RPBE-D3//r2SCAN+rVV10 run on RuO4 adsorbed on amorphous SiO2 with 4.1 F per nm², molecularly adsorbed at 0.69 per nm² (remark: not checked against measurements; one small patch, and a learned potential made the glass; the surface is metastable, as it has a lower form) finished: E_slab+ads − E_slab − E_ads,free = -0.53 eV